Computed values

r²SCAN on r²SCAN+rVV10 geometries predicts that a surface Ge atom (bonded to H and 3 Ge; 0.4 Å below the adsorbate-free surface's top heavy atom) beside reacted trisilylamine (split into H8NSi3 (on Ge) and H (on Ge)) on bare Ge(100), with buckled dimers (p(2×2)) (coverage 0.78 per nm²) (remark: other products may be lower) has a net Bader charge of the germanium atom in the ground state of 0.29 e and a q$_{Bader}$(Ge) with the core hole (hole charge included) of -0.01 e.